Calculated properties

CaO by r2SCAN, quasi-harmonic to first order → average linear CTE at 300 K (r2SCAN) 11.57 ×10⁻⁶ K⁻¹, average linear thermal expansion coefficient from 300 to 1000 K calculated with r2SCAN 13.0 ×10⁻⁶ K⁻¹, r2SCAN Grüneisen parameter γ at 300 K 1.57, (∂P/∂T)_V at 300 K (r2SCAN) 3.94 MPa/K; vs measured: linear thermal expansion coefficient = 13.12 10⁻⁶/K (298 to 1273 K), Grüneisen parameter = 1.19